DFT results

PBEsol molecular dynamics predicts that one impact of a neutral 35 eV Ar atom on unterminated amorphous InGaZnO₄ (impact along the surface normal, aimed at 0.1 Å from the centre of the broadest gap between the top-lying atoms, b = 1.13 Å relative to O 1.8 Å below the top and b = 1.83 Å relative to Zn 2.4 Å below the top, slab at 0 K) (remark: not checked against measurements; one trajectory, not a mean; a learned potential made the glass) has a final translational energy E_f of scattered Ar of 1.69 eV and a ratio of outgoing to incoming kinetic energy for scattered argon of 4.8 %. r2SCAN molecular dynamics predicts that one impact of a neutral 25 eV Ar atom on β-Si₃N₄(0001) surface with 6.0 OH/nm² and 6.0 NH/nm² (incidence along the normal, b = 0.96 Å to O at height 1.2 Å above the top and b = 1.84 Å to H at height 1.1 Å above the top, aimed 0.1 Å from the highest Si atom, slab at 0 K) (remark: not checked against measurements; the total energy wasn't well conserved; one trajectory, not a mean) has a final translational energy E_f of scattered Ar of 4.60 eV and a ratio of outgoing to incoming kinetic energy for scattered argon of 18.4 %. r2SCAN molecular dynamics predicts that one impact of a neutral 15 eV Ar atom on Si(100)-(2×1), with one H on each dimer atom (incident along the normal, on a line that passes 1.92 Å from Si 1.2 Å below the top and 0.14 Å from Si 2.5 Å below the top, slab at 0 K) (remark: not checked against measurements; one trajectory, not a mean) has a final translational energy E_f of scattered Ar of 0.70 eV, a ratio of outgoing to incoming kinetic energy for scattered argon of 4.7 %, an Ar reflection angle (from the surface normal) of 14 deg and a deflection angle of the reflected Ar from its incoming direction of 166 deg. r2SCAN molecular dynamics gives one impact of a neutral 15 eV Ar atom on bare GaN(10-10) (incident along the normal, aimed at a point 0.1 Å from the middle of the widest gap between the top atoms, on a line that passes 1.64 Å from N at the top and 1.73 Å from Ga 0.3 Å below the top, slab at 0 K) (remark: not checked against measurements; one trajectory, not a mean) a final translational energy E_f of scattered Ar of 4.20 eV, a ratio of outgoing to incoming kinetic energy for scattered argon of 28.0 %, an Ar reflection angle (from the surface normal) of 5 deg and a deflection angle of the reflected Ar from its incoming direction of 175 deg. r2SCAN molecular dynamics predicts that one impact of a neutral 15 eV Ar atom on Mo(110)(2×1)-O at half-monolayer coverage, threefold-hollow sites (at normal incidence, aiming point 0.1 Å from the highest-lying atom (O), impact line 0.10 Å from O 1.1 Å higher than the top and 1.65 Å from Mo at the top, slab temperature 0 K) (remark: not checked against measurements; one trajectory, not a mean) has a final translational energy E_f of scattered Ar of 1.80 eV, a ratio of outgoing to incoming kinetic energy for scattered argon of 12.0 %, an Ar reflection angle (from the surface normal) of 7 deg and a deflection angle of the reflected Ar from its incoming direction of 173 deg. r2SCAN molecular dynamics gives one impact of a neutral 25 eV Ar atom on clean TiN(100) surface (incident along the normal, aimed at a point 0.1 Å from the highest Ti atom, on a line that passes 0.10 Å from Ti 0.2 Å below the top and 0.10 Å from N 2.2 Å below the top, slab at 0 K) (remark: not checked against measurements; one trajectory, not a mean) a final translational energy E_f of scattered Ar of 3.14 eV, a ratio of outgoing to incoming kinetic energy for scattered argon of 12.6 %, an Ar reflection angle (from the surface normal) of 6 deg and a deflection angle of the reflected Ar from its incoming direction of 174 deg.